SrIr2 (Fd-3m), +3% biaxial strain in the (001) plane, other dimensions held; rVV10; electronic density of states near the Fermi level (within about 0.2 eV): 1.090 states/eV per atom
ordered Hf$_{0.5}$Zr$_{0.5}$C (No. 123), 1 + 1 superlattice; r2SCAN; calculated band-gap energy: 0.00 eV